First-principles data

We ran r²SCAN on CaAgCu2F8 (space group I-4) and found that its density is 4.65 g/cm3.

When RbCdZrF<sub>7</sub> (space group Cmcm, #63) is calculated with r²SCAN, the density is 4.35 g/cm3.

When CrMnFeGa (space group I-4m2, #119) is calculated with r²SCAN, the density is 7.26 g/cm3.

We ran r2SCAN+U on FeSb<sub>2</sub>O<sub>4</sub> (space group P4<sub>2</sub>/mbc, #135) and found that its density is 5.40 g/cm3. As measured, it has a density of 5.53 g/cm³ (schafarzikite, single crystal).

We ran r²SCAN on FePd<sub>3</sub>As<sub>2</sub> (space group C2/m, #12) and found that its density is 9.46 g/cm3.

We ran r²SCAN on Sr<sub>2</sub>CaMoO<sub>6</sub> (space group Pmmn, #59) and found that its density is 4.76 g/cm3.

When Cu<sub>3</sub>PdO<sub>6</sub> (space group P2/m, #10) is calculated with r²SCAN (remark: elastically unstable), the density is 6.48 g/cm3.

When Fr<sub>2</sub>KNbTe<sub>4</sub> (space group I-42m, #121) is calculated with r2SCAN+rVV10 (remark: elastically unstable), the density is 4.99 g/cm3.

When BiFeO<sub>3</sub> (space group Pm, #6) is calculated with r2SCAN+U (remark: elastically unstable), the density is 7.66 g/cm3. In experiments on BiFeO3 (R3c), the density is 8.37 g/cm³.

We ran r²SCAN on SrCu2F8 (space group I422) and found that its density is 3.80 g/cm3.

When Tl<sub>2</sub>Ra<sub>2</sub>Ca<sub>3</sub>Cu<sub>4</sub>O<sub>12</sub> (space group I4/mmm, #139) is calculated with r2SCAN+U, the density is 7.31 g/cm3 and the formation energy per atom including spin-orbit coupling is -1.824 eV per atom.

We ran r2SCAN+rVV10 on Ta<sub>2</sub>NbTe<sub>2</sub>Se<sub>4</sub> (space group P3m1, #156) and found that its density is 7.65 g/cm3.

We ran r2SCAN+rVV10 on AgBi<sub>4</sub>Te<sub>7</sub> (space group P-3m1, #164) and found that its density is 7.73 g/cm3.

We ran r²SCAN on La<sub>2</sub>Sc<sub>2</sub>O<sub>5</sub> (space group Imma, #74) and found that its density is 5.68 g/cm3.

We ran r2SCAN+rVV10 on La<sub>3</sub>TiSe<sub>6</sub> (space group Cmc2<sub>1</sub>, #36) and found that its density is 5.28 g/cm3.

We ran r²SCAN on SrYGa<sub>3</sub>O<sub>7</sub> (space group Cmm2, #35) and found that its density is 5.01 g/cm3.

When SnNbF<sub>7</sub> (space group P2<sub>1</sub>/m, #11) is calculated with r2SCAN+rVV10, the density is 4.81 g/cm3.

We ran r²SCAN on NiTi<sub>4</sub>S<sub>8</sub> (space group C2/m, #12) and found that its density is 3.67 g/cm3.

When CaBiGaO<sub>4</sub> (space group Cmcm, #63) is calculated with r²SCAN, the density is 6.17 g/cm3.

When Ba<sub>8</sub>Ca<sub>3</sub>Nb<sub>5</sub>O<sub>24</sub> (space group I4/mmm, #139) is calculated with r²SCAN, the density is 5.74 g/cm3.

We ran r²SCAN on Y<sub>2</sub>Pt<sub>4</sub>GaSn<sub>3</sub> (space group P-4m2, #115) and found that its density is 11 g/cm3.

When MnNi3Ga2 (space group P-3m1) is calculated with r²SCAN (remark: elastically unstable), the density is 8.55 g/cm3.

When Sr<sub>2</sub>Rh<sub>4</sub>SnSb<sub>3</sub> (space group P-4m2, #115) is calculated with r²SCAN, the density is 8.07 g/cm3.

We ran r2SCAN+rVV10 on BaCaMnTe<sub>3</sub> (space group Cmcm, #63) and found that its density is 5.11 g/cm3.